Calculated properties

HSE06 + one-dimensional multiphonon theory run on beta-N4Si3, interstitial Au (Au_i), net spin 1 μB at charge 0 and 0 μB at charge -1 (remark: such values missed their lab check badly, and real capture can be far faster) finished: direct multiphonon electron capture cross-section at 300 K, charge state 0 = 1.1e-20 cm², direct multiphonon electron capture cross-section at 150 K, charge state 0 = 8.2e-21 cm², direct multiphonon electron capture cross-section at 450 K, charge state 0 = 2.3e-20 cm², Cn (300 K, direct multiphonon capture, defect charge q = 0 before capture) = 1.5e-13 cm³/s, Eσ for electron capture near 300 K, initial charge state q = 0 = 0.03 eV
HISS + one-dimensional multiphonon theory with HSE06 coupling run on monoclinic HfO2, Se at the O position (Se_O), on the O site with 3 Hf neighbours at a mean 2.08 Å, net spin 0 μB at charge +2 and 1 μB at charge +1 (remark: it has rearranged away from the named sites; one charge is never the lowest (negative U); from an extrapolated curve; other routes probably dominate; depends on where the coupling is taken; such values missed their lab check badly, and real capture can be far faster) finished: direct multiphonon electron capture cross-section at 300 K, charge state +2 = 4.9e-17 cm²
DD-r2SCAN + one-dimensional multiphonon theory with HSE06 coupling run on 4H-SiC (space group P63mc), vacancy of C, on the quasi-cubic site of C, net spin 0 μB at charge +2 and 1 μB at charge +1 (remark: the carrier changes its orbital on the way; from an extrapolated curve; other routes probably dominate; such values missed their lab check badly, and real capture can be far faster) finished: direct multiphonon electron capture cross-section at 300 K, charge state +2 = 6.9e-20 cm²
r2SCAN + one-dimensional multiphonon theory with HSE06 coupling run on Si, Ga-vacancy complex (Ga_Si–V_Si), net spin 0 μB at charge +1 and 1 μB at charge 0 (remark: the carrier changes its orbital on the way; such values missed their lab check badly, and real capture can be far faster) finished: direct nonradiative multiphonon hole capture cross section at T = 300 K, initial charge state 0 = 2.1e-14 cm²
DD-r2SCAN + one-dimensional multiphonon theory with HSE06 coupling run on GaN, Li at the Ga position complexed with a vacancy on the N sublattice (Li_Ga–V_N), net spin 0 μB at charge +1 and 1 μB at charge 0 (remark: one charge is never the lowest (negative U); such values missed their lab check badly, and real capture can be far faster) finished: direct nonradiative multiphonon hole capture cross section at T = 300 K, initial charge state 0 = 8.3e-17 cm²
r2SCAN + one-dimensional multiphonon theory with HSE06 coupling run on InGaZnO4 (space group P2/m), Se on O's site, with its cations ordered, on the O site with 1 Ga + 3 In neighbours at a mean 2.15 Å, net spin 1 μB at charge +1 and 0 μB at charge 0, in a metastable form at charge +1 (remark: one charge is never the lowest (negative U); other routes probably dominate; depends on where the coupling is taken; such values missed their lab check badly, and real capture can be far faster) finished: direct multiphonon electron capture cross-section at 300 K, charge state +1 = 1.5e-21 cm²